1. ZrNb2Al4 (I4/mmm): DFT-r2SCAN bulk modulus 137 GPa
2. SrO (100) with a Se (10-10) overlayer: r2SCAN+rVV10 work of separation 0.443 J/m², shortest distance across 1.94 Å, interface dipole 1.31 eV
3. a-SiO2/a-HfO2 (oxide layer: 75% Lu + 25% Al): DFT-r2SCAN (remark: a learned potential made the glass) threshold shift -0.116 V, added thickness 2.33 Å, energy per cation from its crystalline oxide 0.217 eV
4. YMg (110)/GaP (110): r2SCAN+rVV10 with HSE06 band edges (remark: this method failed a lab check: a barrier's change between two metals on one substrate) electron barrier 0.958 eV, hole barrier 1.25 eV
5. β-Al0.5In0.5GaO3/β-Al0.75In0.25GaO3 on β-Al0.75In0.25GaO3(−201): a dielectric-dependent hybrid with spin–orbit coupling (remark: this method failed a lab check: barrier for holes) hole barrier from the first layer into the second 0.327 eV
6. Cu (001)/Li3PO4 (110) interface: r2SCAN+rVV10 spacing 2.23 Å
7. NdZn (100)/Sb2AsS2 (20-1): r2SCAN+rVV10 with HSE06 band edges (remark: this method failed a lab check: a barrier's change between two metals on one substrate; 4f levels left out) electron barrier 0.0877 eV, hole barrier 0.519 eV
8. Si3Ge (110) [diamond structure (100)] with a MoSi2 (110) overlayer: r2SCAN+rVV10 (remark: this method failed a lab check: work of separation) work of separation 2.48 J/m²
9. CdTe (110) with a Nb (110) overlayer: r2SCAN+rVV10 (remark: this method failed a lab check: work of separation) work of separation 1.91 J/m²
10. PbO (100)/Ba2PbO4 (110): r2SCAN+rVV10 with HSE06 band edges valence offset (film less substrate) 0.934 eV, conduction offset (film less substrate) 1.42 eV
11. PbS (100)/GaAs (100), coincidence cell 2: r2SCAN+rVV10 with HSE06 band edges valence offset (film less substrate) -0.186 eV, conduction offset (film less substrate) -1.05 eV
12. YMg (100)/SrAgP (10-10): r2SCAN+rVV10 with HSE06 band edges (remark: this method failed a lab check: a barrier's change between two metals on one substrate) electron barrier 0.888 eV, hole barrier 0.0548 eV
13. rhombohedral Al2O3 (01-12) with a BaSiF6 (10-10) overlayer, coincidence cell 2: r2SCAN+rVV10 work of separation 0.789 J/m², shortest distance across 1.92 Å, interface dipole -0.630 eV
14. RuSb2 (101) with a Ba2SnO4 (001) overlayer: r2SCAN+rVV10 work of separation 0.673 J/m², shortest distance across 2.15 Å, interface dipole -2.46 eV
15. Si2N2O (110)/GaP (110): r2SCAN+rVV10 with HSE06 band edges valence offset (film less substrate) -1.96 eV, conduction offset (film less substrate) 2.48 eV
16. I4/mmm WSi2(001) on I4/mmm MoSi2(001): r2SCAN+rVV10 work of separation 5.73 J/m², shortest distance across 2.61 Å, contact potential 0.00734 eV